Formula; Space group; System; Method; Remark; Result
K2TeBr6; P2_1/c; sulfur replacing bromine (site 2 of 3), 1 in 24; PBEsol; -; substitution energy 2.23 eV
Nb2Mo2O11; R-3m; 2D form, 2 layers; mTASK; -; electron affinity (EA) 5.79 eV
LuPdSn; P31m; neutral Pd vacancy (next to 3 Lu and 6 Sn), 27-atom cell, from the pure elements; SevenNet-0 (machine-learned potential); doubtful: it relaxed to a cell whose proportions differ from the given one's by over 8%; defect formation energy 1.64 eV
Ga3AlP2Sb2; Cmm2; neutral missing gallium atom (site 1 of 2), 32-atom cell; PBEsol; -; theoretical energy gap between occupied and unoccupied states 0.000 eV
Sc9Ga3O2; P-3m1; neutral missing gallium atom (site 2 of 2), 28-atom cell, from the pure elements; TM; doubtful: it includes the strain energy of another functional's geometry; defect formation energy 3.18 eV
Nb6ZrV2Cr3; Cmmm; -; r²SCAN; -; "density of states within about 0.4 eV of the Fermi energy 1.280 states/eV per atom; highest Gamma-point phonon wavenumber of the calculated cell 264.8 cm^-1; excess enthalpy over a mechanical mixture of P4/mmm Nb2VCr and P4/mmm Nb2ZrCr 43.14 meV per atom"
SrBi2HfS4O2; P1; -; BEEF-vdW; doubtful: it includes the strain energy of another functional's geometry; heat of formation -1.54 eV/atom
Zr4CoNi(100); I422; 12.7 Å film; LDA; -; vacuum work function 3.18 eV
Pt5AgZn6; Cmmm; neutral Pt vacancy (site 1 of 3), 36-atom cell; HISS; -; density of states within about 0.4 eV of the Fermi energy 0.188 states/eV per atom
ScZrCoZn; F-43m; -; PBEsol; -; compression modulus 124 GPa
Ir2Ni8Zn(001); C2/m; 10.9 Å film; HSE06; -; theoretical energy band gap 0.00 eV
La2GeI2; -; Br substituting for I in a sheet, 1 in 14; r²SCAN; -; "length of lattice vector a 4.497 Å; thickness between the outermost atoms 7.492 Å; ⟨d⟩ from the doped site to its 3 NNs 3.100 Å; change in the in-plane area per atom -0.273 %"